orthorhombic palladium monosilicide
functional: rev-vdW-DF2
remark: counts from a falsely ferromagnetic state of an element
enthalpy of formation: -0.52 eV atom⁻¹
measured: formation enthalpy = -54 kJ/mol

SiH2(NHtBu)2 adsorbed on fluorinated β-Ga2O3(010), with 2.9 terminal F and 8.7 bridging F per nm², coverage 0.49 per nm², intact
functional: HSE06-D3//r2SCAN+rVV10
remark: not checked against measurements; the surface is metastable, as it has a lower form; at best metastable, as a reacted form is lower in r2SCAN+rVV10; a bond of the surface opens
adsorption energy, defined as E(adsorbate/surface) − E(surface) − E(free adsorbate): -2.31 eV

reaction Ru(chd)(CO)3(g) + SiCl4(g) + H2(g) → RuSi(s) + C6H6(g) + 3 CO(g) + 4 HCl(g), chd: 1,3-cyclohexadiene
functional: optB88-vdW//rev-vdW-DF2
remark: this method missed its lab check, putting depositions too far uphill
reaction energy without zero-point or thermal corrections: 4.59 eV
thermodynamic driving force as ΔG of reaction at 200 °C, each gas at 1 bar: 0.75 eV
thermodynamic driving force as ΔG of reaction at 300 °C, each gas at 1 bar: 0.03 eV
thermodynamic driving force as ΔG of reaction at 400 °C, each gas at 1 bar: -0.68 eV

SiH₃SiH₂ adsorbed on the Si-terminated (111) face of CoSi₂ after preadsorption of 6.3 CH₂CHCH₂ species per nm², 1.12 nm² of surface per periodic cell
functional: rev-vdW-DF2
remark: this method missed its lab check on clean surfaces; the surface itself rearranges; the layer rearranges into a higher form than its reference, and a lower one may exist; a bond is so stretched that an adsorbate may be little more than its pieces; the search may have missed a lower arrangement of the layer
shift in adsorption energy vs. the clean surface (positive if weaker): 2.07 eV

surface-bound NO on the (111) facet of molybdenum, 1.2 nm² of surface per periodic cell
functional: rev-vdW-DF2
E_ads per adsorbate at 0.8 nm⁻² (average, negative = bound): -3.55 eV
E_ads per adsorbate at 3.3 nm⁻² (average, negative = bound): -3.68 eV
E_ads per adsorbate at 7.5 nm⁻² (average, negative = bound): -3.38 eV
E_ads per adsorbate at 9.2 nm⁻² (average, negative = bound): -3.17 eV

gaseous trifluoromethane (CHF3), C atom (bonded to H and 3 F), free molecule
functional: r2SCAN+rVV10
C–H bond length: 1.09 Å
C–F bond length: 1.34 Å

Si + Sb system (two neutral atoms in free space), best candidate found for the electronic ground state
functional: scalar-relativistic r2SCAN
remark: the basis may hold a barely bound electron too tightly
HOMO energy at 0.4 Å: -0.89 eV

rutile titanium dioxide, substitutional aluminum on the titanium site (Al_Ti), charge +1, spin 1, about Cs symmetry, nucleus: O with 3 Ti at 1.92 to 2.04 Å, 2.75 Å from the atom with the most spin, mean of 2 alike
functional: hybrid DFT (HSE06)
¹⁷O isotropic hyperfine coupling constant: -5.46 MHz
¹⁷O anisotropic HFCC A_aniso (A∥ = A_iso + 2A_aniso): 2.36 MHz
¹⁷O quadrupolar coupling constant CQ: -1.70 MHz
EFG asymmetry (Vxx − Vyy)/Vzz: 0.89
spin density integrated over the atom's Voronoi cell: 0.050 electrons
Ns↑ − Ns↓ in the atom's PAW sphere: 0.002 electrons

single nickel atom adsorbed on the silicon-terminated (101) face of NiSi in the MnP structure, outermost atoms shifted to the lowest-energy configuration found without enlarging the as-cut cell
functional: RPBE + transition-state theory with r2SCAN vibrations
remark: the same calculation in r2SCAN missed its lab check on pure metals' adatoms; may depend on the cell's size; this form of the face wouldn't be stable in equilibrium
log10 of the defect diffusion coefficient in cm²/s at 300 °C perpendicular to [010]: -11.9

low-density amorphous InGaZnO₄ (4.75 g/cm³), Ga atom (bonded to 4 O at 1.79 to 1.95 Å), quenched sample no. 4, free of defects
functional: r2SCAN with semicore states
remark: such values missed their lab check; a learned potential made the glass
quadrupole interaction constant C_Q of the ⁷¹Ga nucleus: -22.8 MHz

bare ruthenium(0001), inhibitor layer of 1-hexene (bound by BuCHCH2 → C6H11* + ½ H2), cell footprint 1.57 nm²
functional: optB88-vdW//r2SCAN+rVV10
remark: r2SCAN+rVV10 missed its lab check on layers' densities and losses; the full layer's count is a toss-up
stepwise reaction energy per added molecule for a coverage increase from 3.8 to 4.4 molecules/nm²: -1.20 eV
stepwise reaction energy per added molecule for a coverage increase from 4.4 to 5.1 molecules/nm²: -0.11 eV

(Ca, Ti)-codoped w-AlN with Ca on 8.33% and Ti on 8.33% of cation sites, (0001) growth plane, -3% biaxial strain, disorder represented by a single quasi-random Al₄₀Ca₄Ti₄N₄₈ supercell
functional: DFT (PBEsol)
remark: the same calculation in r2SCAN+rVV10 missed its lab check
in-plane optical dielectric constant (perpendicular to c): 5.11
high-frequency dielectric constant parallel to the c axis: 5.48

reaction AlH2(EtCp)* → AlH(EtCp)* + H* on CoAl(110)
functional: non-spin-polarized r2SCAN+rVV10//rev-vdW-DF2 in VASP
remark: the same calculation in rev-vdW-DF2 missed its lab check; these minima needn't be the lowest
forward activation energy from the local minimum immediately preceding the transition state: 0.055 eV
reverse reaction barrier, Eb,rev, from the minimum reached by downhill relaxation from the TS to the product side: 0.055 eV

amorphous In-Ga-Zn oxide (In:Ga:Zn = 2:1:3), Zn atom (neighbours O at 1.89, 1.99, 2.02 and 2.04 Å; nearest metal In at 3.03 Å; 5.02 Å from the defect) at an O vacancy holding one H (charge 0; as H on metal; the missing O was bonded to 2 In and 2 Zn; nearest metals Zn at 1.9 Å, In at 2.0 Å, Zn at 2.0 Å, In at 2.5 Å and In at 3.5 Å)
functional: LAK on r2SCAN geometries
remark: not checked against measurements; a learned potential made the glass; it may ionize in a larger cell; the isotropic part lacks core polarization; this form is never the stable one in HSE06
zinc-67 isotropic hyperfine constant: 25.6 MHz
smallest-magnitude ⁶⁷Zn A-tensor principal component: 24.6 MHz
zinc-67 principal hyperfine parameter A of intermediate magnitude: 24.8 MHz
⁶⁷Zn hyperfine principal value (largest in magnitude): 27.5 MHz

gaseous AgCl, name: silver monochloride
functional: ωB97X-D3(BJ)
q_Hirshfeld(Ag): 0.43 e
q_Hirshfeld(Cl): -0.43 e

splitting of WO₂(OH)-OWO₂OH (model cluster for WO₃) at its W–O bond by aqueous HF with two etchant molecules taking part, pathway with the new ligand coordinating to the metal first, 3 additional explicit waters, preformed etchant complex at 1 mol/L
functional: ωB97M-V/SMD//B3LYP-D4
remark: this method missed its lab check; includes the metal's uptake of water; the metal may hold too few waters; forms with a further bridge, which can be much lower, were left out
Gibbs energy change ΔG for forming the prereaction complex from the separated reactants at 25 °C: 16.8 kJ mol⁻¹
relative Gibbs energy of intermediate 1 (bond intact, new group other than H2O on the metal center, 25 °C, separated reactants = 0): -44.7 kJ mol⁻¹
free energy at 25 °C of the second activated complex (3 hydrogen transfers) relative to the sum of the individual reactant free energies: -0.4 kJ mol⁻¹
G(INT2) − G(separated reactants) at 25 °C (bond intact, new non-aqua ligand on the metal): -17.7 kJ mol⁻¹
free energy of the product complex with respect to the isolated reactants at 25 °C: -8.8 kJ mol⁻¹